{"compound": "clean InP(110)", "system": "reaction Mg(C5H5)2(g) → MgC5H5* + C5H5* (dissociative adsorption; MgC5H5 goes to the In atom and C5H5 to the P atom) at two top atoms that surface each other across a trough (bare In and bare P), 1.47 nm² cell", "method": "RPBE//r²SCAN+rVV10", "remark": "not checked against measurements", "adsorption energy before reaction (negative if bound) [eV]": 0.22, "reaction energy (from the separated reactants to the product) [eV]": 1.66}
{"compound": "gas-phase dissociation RhMe(CO)⁺ → RhMe + CO⁺", "method": "ωB97M-V//ωB97X-D3(BJ)", "remark": "not checked against measurements; a ground state's spin is unsure", "dissociation energy at 0 K [eV]": 8.39}